Simulation summary

With DFT (r2SCAN), we obtain for Ir3Si5 in P2_1/c a G of 119 GPa and a Young's modulus of 298 GPa.
With DFT (r2SCAN), we obtain for RuZn in R-3m a G of 52 GPa and a Young's modulus of 141 GPa.
With DFT (r2SCAN), we obtain for Hf9Mo4Ni in P6_3/mmc a G of 54 GPa and a Young's modulus of 144 GPa.
With DFT (r2SCAN), we obtain for CuP2O6 in C2/c a G of 28 GPa and a Young's modulus of 69 GPa.